Calculated properties

| Crystal | Symmetry | Theory | Result |
|---|---|---|---|
| NbWTiO9 | P3m1 | PET-OMat-S (machine-learned potential) | stiffness matrix element C44 114.4 GPa; Poisson's ratio (Hill) 0.311; polycrystalline longitudinal sound velocity 7.363 km/s; transverse sound velocity vt of the polycrystalline aggregate 3.855 km/s; elastic-constant Debye temperature TD 520.7 K |
| tetragonal BeHg4Se5 | I-4 | PET-OMAD-S (machine-learned potential) | stiffness matrix element C44 26.69 GPa; Poisson's ratio (Hill) 0.349; polycrystalline longitudinal sound velocity 3.177 km/s; transverse sound velocity vt of the polycrystalline aggregate 1.530 km/s; elastic-constant Debye temperature TD 173.4 K |
| tetragonal Hf4Cr | I4/m | MACE-MPA-0 (machine-learned potential) | stiffness matrix element C44 34.13 GPa; Poisson's ratio (Hill) 0.389; polycrystalline longitudinal sound velocity 3.279 km/s; transverse sound velocity vt of the polycrystalline aggregate 1.396 km/s; elastic-constant Debye temperature TD 172.6 K |
| tetragonal TiRuRhAl | P4mm | PET-OMAD-S (machine-learned potential) | stiffness matrix element C44 97.63 GPa; Poisson's ratio (Hill) 0.280; polycrystalline longitudinal sound velocity 6.345 km/s; transverse sound velocity vt of the polycrystalline aggregate 3.506 km/s; elastic-constant Debye temperature TD 486.1 K |
| tetragonal TaRhPt2 | P4/mmm | SevenNet-l3i5 (machine-learned potential) | stiffness matrix element C44 74.62 GPa; Poisson's ratio (Hill) 0.384; polycrystalline longitudinal sound velocity 4.529 km/s; transverse sound velocity vt of the polycrystalline aggregate 1.969 km/s; elastic-constant Debye temperature TD 264.7 K |
| tetragonal WMoPd4 | P4/mmm | EAM (force field) | stiffness matrix element C44 50.52 GPa; Poisson's ratio (Hill) 0.404; polycrystalline longitudinal sound velocity 3.882 km/s; transverse sound velocity vt of the polycrystalline aggregate 1.561 km/s; elastic-constant Debye temperature TD 209.1 K |
| RbK4AuAs2 | R-3m | MACE-MPA-0+D3(BJ) (machine-learned potential) | stiffness matrix element C44 2.56 GPa; Poisson's ratio (Hill) 0.358 |
| TiCu3Al2 | P4/mmm | PET-OMat-S (machine-learned potential) | stiffness matrix element C44 96.26 GPa; Poisson's ratio (Hill) 0.320; polycrystalline longitudinal sound velocity 5.684 km/s; transverse sound velocity vt of the polycrystalline aggregate 2.923 km/s; elastic-constant Debye temperature TD 408.4 K |
| cubic AuPbSb | F-43m | PBEsol | stiffness matrix element C44 8.32 GPa; Poisson's ratio (Hill) 0.408; polycrystalline longitudinal sound velocity 2.897 km/s; transverse sound velocity vt of the polycrystalline aggregate 1.142 km/s; elastic-constant Debye temperature TD 129.1 K |
| tetragonal Hf5Co3 | P4/mmm | SevenNet-0 (machine-learned potential) | stiffness matrix element C44 20.15 GPa; Poisson's ratio (Hill) 0.425; polycrystalline longitudinal sound velocity 3.577 km/s; transverse sound velocity vt of the polycrystalline aggregate 1.295 km/s; elastic-constant Debye temperature TD 168.9 K |
| MgAl8 | I4/mmm | PET-OMat-S (machine-learned potential) | stiffness matrix element C44 21.99 GPa; Poisson's ratio (Hill) 0.360; polycrystalline longitudinal sound velocity 6.187 km/s; transverse sound velocity vt of the polycrystalline aggregate 2.896 km/s; elastic-constant Debye temperature TD 377.1 K |
| trigonal Li2SrCaAs2 | P-3m1 | PET-MAD-S 1.6 (machine-learned potential) | stiffness matrix element C44 36.93 GPa; Poisson's ratio (Hill) 0.175; polycrystalline longitudinal sound velocity 5.045 km/s; transverse sound velocity vt of the polycrystalline aggregate 3.167 km/s; elastic-constant Debye temperature TD 369.5 K |